compound; symmetry; system; method; median mean free path of heat-carrying phonons [nm]; median vg (heat carriers) [km/s]; median relaxation time of heat-carrying phonons [ps]
BaB2C2; I4/mcm; at 300 kelvin; DFT (r2SCAN); 45; 5.7; 6.1